Simulation summary

According to r²SCAN+rVV10, Ia-3 La2O3(110) on Pm-3m BaZrO3(110) has a W_sep of 1.90 J m-2, a minimum atom–atom distance between film and substrate of 2.06 angstrom and an interface dipole of -1.77 eV.
At the r²SCAN+rVV10 level, R3̄m TlSbTe₂(101̄4) on a P4̄m2 Si₃Ge(112) [diamond structure (110)] substrate shows a W_sep of 1.23 J m-2, a minimum atom–atom distance between film and substrate of 2.54 angstrom and an interface dipole of -0.849 eV.
According to r²SCAN+rVV10, Pnma Fe₃C(010) on a R3̄m B₆O(101̄1) substrate (remark: this method failed a lab check: work of separation) has a W_sep of 3.98 J m-2.
At the r²SCAN+rVV10 level, I4/mmm SrGa₄(112) on a P4mm BaTiO₃(100) substrate (remark: this method failed a lab check: work of separation) shows a W_sep of 1.09 J m-2.
At the r²SCAN+rVV10 level, a Co(0001)/ZnO(101̄0) stack (remark: this method failed a lab check: a work of adhesion's change between two substrates) shows a W_sep of 1.79 J m-2, a work of adhesion (lesser of the work of separation and twice the metal surface energy) of 1.79 J m-2 and a contact angle of 107 deg.
According to r²SCAN+rVV10, Im3̄m V(110) on a R3̄m Bi(011̄2) substrate, lattice match 3 has a W_sep of 2.51 J m-2, a minimum atom–atom distance between film and substrate of 2.68 angstrom and a contact potential difference Φ(film) − Φ(substrate) of 1.14 eV.
At the r²SCAN+rVV10 level, Fm3̄m K₂Pt(111) on an I4̄2d CuGaS₂(103) substrate, lattice match 2 shows a W_sep of 1.00 J m-2, a minimum atom–atom distance between film and substrate of 2.35 angstrom and an interface dipole of -2.73 eV.
According to r²SCAN+rVV10, P3̄m1 Ac₂O₃(011̄1) on an I4/mmm Rb₂HgO₂(101) substrate has a W_sep of 0.678 J m-2, a minimum atom–atom distance between film and substrate of 2.64 angstrom and an interface dipole of 1.64 eV.
According to r²SCAN+rVV10, I4₁/amd Mo₂N(001) on a P6₃/mmc Mg(101̄1) substrate has a W_sep of 2.54 J m-2, a minimum atom–atom distance between film and substrate of 2.13 angstrom and a contact potential difference Φ(film) − Φ(substrate) of -0.296 eV.
At the r²SCAN+rVV10 level, Pnma SrCaGe(100) on a P2₁/m TiS₃(101̄) substrate shows a W_sep of 1.57 J m-2, a minimum atom–atom distance between film and substrate of 2.36 angstrom and an interface dipole of -2.40 eV.
According to r²SCAN+rVV10, a Ca(111)/SrF₂(111) stack (remark: this method failed a lab check: a work of adhesion's change between two substrates) has a W_sep of 0.640 J m-2, a work of adhesion (lesser of the work of separation and twice the metal surface energy) of 0.642 J m-2 and a contact angle of 81.9 deg.
According to r²SCAN+rVV10, C2/m Pt₃Si(110) on a P4₂/mnm MoO₂(100) substrate has a W_sep of 1.84 J m-2, a minimum atom–atom distance between film and substrate of 1.65 angstrom and a contact potential difference Φ(film) − Φ(substrate) of -0.781 eV.
According to r²SCAN+rVV10, P3̄m1 Sb₂Te(0001) on a P4̄m2 Ga₂AsP(100) [zincblende (110)] substrate (remark: this method failed a lab check: work of separation) has a W_sep of 0.474 J m-2.
At the r²SCAN+rVV10 level, Pm3̄m HfRu(110) on a R3m MoS₂(0001) substrate (remark: this method failed a lab check: work of separation) shows a W_sep of 1.57 J m-2.
At the r²SCAN+rVV10 level, P6₃/m Si₃N₄(101̄0) on a Fm3̄m PbS(100) substrate shows a W_sep of 1.29 J m-2, a minimum atom–atom distance between film and substrate of 2.13 angstrom and an interface dipole of 1.55 eV.
At the r²SCAN+rVV10 level, Pm3̄n V₃Ge(110) on a P6₃mc BeO(112̄0) substrate (remark: this method failed a lab check: work of separation) shows a W_sep of 1.86 J m-2.